First-principles data

According to PBEsol on r2SCAN geometries, Cu$_{Ta}$ in tantalum nitride TaN (P-62m) (energetically preferred site among the inequivalent ones) (remark: not checked against measurements; may not be converged with the cell's size) has a solution energy of Cu relative to bulk Cu and bulk Ta of 3.40 eV.

According to r2SCAN, Rh$_{Si}$ in molybdenum silicide Mo$_{3}$Si (Pm-3n) (remark: not checked against measurements) has a solution energy of Rh relative to bulk Rh and bulk Si of 1.32 eV.

At the RPBE on r2SCAN geometries level, Os$_{W}$ in W (Im-3m) (remark: not checked against measurements) shows a heat of solution of Os from bulk osmium of 0.75 eV.

At the r2SCAN level, Mg$_{W}$ in tungsten nitride WN (Pm-3m) (rich limits from the elemental reference phases or the onset of spontaneous vacancy formation, neglecting secondary compound phases) (remark: not checked against measurements) shows a Mg impurity formation energy in the W-rich limit, referenced to bulk Mg of 1.12 eV and a Mg impurity formation energy in the N-rich limit, referenced to bulk Mg of 0.17 eV.